Calculated properties

[r²SCAN] LiLaMg11 in C2/m: formation energy per atom = -0.07 eV atom⁻¹
[r2SCAN+rVV10] triclinic C24H28B2N4Ni in No. 2: formation energy per atom = -0.05 eV atom⁻¹
[r²SCAN] monoclinic CrFe3Pd6 in No. 11: formation energy per atom = -0.10 eV atom⁻¹
[r²SCAN] tetragonal Ta8Tc in No. 139: formation energy per atom = -0.13 eV atom⁻¹